Simulation summary

## the gas-phase reaction W(NEt2)5 → WH(NEt2)4 + EtN=CHMe
ωB97M(2)//PBE0-D3(BJ) results
remark: not checked against measurements
ΔH‡ (298 K), one step: 154.6 kJ/mol

## amorphous Si₂N₂O substrate exposing 1.7 NH₂, 3.4 OH and 3.4 NH sites per square nanometer, reaction NH2* + BuSH → SBu* + NH3 (BuSH = butanethiol), 1.18 nm² periodic slab model
ωB97M-V//r²SCAN+rVV10 results
remark: not checked against measurements; its edge-sharing tetrahedra may be unusually reactive; one patch of a glass that a learned potential made; the slab has a lower form
reaction energy from the separated reactants to the separated products: -0.24 eV

## OH/H-terminated GaN(10-10) (one OH on each top-layer Ga, one H on each top-layer N), surface Ga atom (bonded to 4 N; 2.6 Å below the surface's top heavy atom; one of 6 alike)
r²SCAN ΔSCF on r²SCAN+rVV10 geometries results
remark: its lab check passed, but had no case like this
ΔEB(Ga 2p3/2) relative to the substrate line: 0.23 eV
Ga 2p3/2 core-level shift excluding final-state screening, relative to the same line of the substrate: 0.05 eV
final-state contribution to the Ga 2p3/2 core-level shift relative to the substrate peak: 0.18 eV

## wurtzite Al0.75Sc0.25N with Y on 16.7% of the cation sites, stress-free, one quasi-random Al28Sc12Y8N48 cell
LDA results
remark: the same calculation in r2SCAN+rVV10 missed its lab check
high-frequency dielectric constant perpendicular to the c axis: 5.69
electronic contribution-only relative permittivity ε∞,33, 3 ∥ c: 5.92

## low-density amorphous structure of InGaZnO₄ at 4.75 grams per cubic centimetre, O atom (bonded to 2 In and 1 Ga; to 2 In, 1 Ga and 1 Zn without the defect; 3.16 Å from the defect) at an O vacancy holding two H (charge +2; as one H on metal and a hydroxyl; the missing O was bonded to 1 In and 3 Zn; nearest metals Zn at 1.9 Å, In at 1.9 Å, Zn at 2.0 Å, Zn at 3.1 Å and Zn at 3.2 Å)
r2SCAN results
remark: not checked against measurements; a learned potential made the glass; without the cell's charged background, about 0.2 eV higher per unit of positive charge; with the core hole its sign may differ
ΔEB(O 1s, initial state) with respect to the pristine-film O average: -0.01 eV
O 1s binding energy shift in the initial-state approximation, relative to the same atom without the defect: -0.14 eV

## a shorted capacitor of wurtzite Al0.75Sc0.25N (0001) between C-ended TaC(111) electrodes, 8 cation planes thick, ordered alloy with zigzag chains of the rarer cation, rock-salt TaC strained to fit the film, abrupt single-domain model, planes counted from the interface that the polarization points away from
r²SCAN+rVV10 results
remark: not checked against measurements
polar cation–anion offset (out of plane, cation plane no. 1): 0.44 angstrom
polar cation–anion offset (out of plane, cation plane no. 2): 0.59 angstrom
polar cation–anion offset (out of plane, cation plane no. 3): 0.57 angstrom
polar cation–anion offset (out of plane, cation plane no. 4): 0.56 angstrom
polar cation–anion offset (out of plane, cation plane no. 5): 0.56 angstrom
polar cation–anion offset (out of plane, cation plane no. 6): 0.56 angstrom

## amorphous hydrogenated silicon-rich nitride (SiN:H) with 13 atomic percent hydrogen (simulation cell Si₅₂N₅₆H₁₆), reaction Si-H + HF → Si-F + H2 of one molecule with one Si-H bond, attack at Si bearing 1 H and 3 N, leaving H attached to 1 Si, one 1.47 Å bond chosen as representative
r²SCAN on r²SCAN+rVV10 geometries results
remark: not checked against measurements; the glass is a bond-switching model
pre-reactive complex energy relative to the separated reactants (free molecule and empty glass): 0.34 eV

## monoclinic HfO₂, pair made of a native O interstitial and a native O interstitial, charge -1, spin 1/2, about C1 symmetry, nucleus: Hf with 8 O at 2.05 to 2.33 Å, 2.16 Å from the atom with the most spin
PBEsol on HSE06 geometries results
remark: this charge is never the stable one; the isotropic part lacks core polarization
¹⁷⁷Hf isotropic hyperfine parameter a_iso: -16.1 MHz
dipolar ¹⁷⁷Hf hyperfine coupling constant T (A∥ = a_iso + 2T): -0.47 MHz